Computed values

Pb2Si2Ge3C (space group Fmm2)
functional: optB88-vdW
remark: doubtful: it includes the strain energy of another functional's geometry
formation energy referenced to the P-4m2 phases of PbSiGe2 and PbSiC2: 75.49 meV per atom

PbSiGeC (space group I212121)
functional: r²SCAN
remark: doubtful: it includes the strain energy of another functional's geometry
formation energy referenced to the P-4m2 phases of PbSiGe2 and PbSiC2: 124.3 meV per atom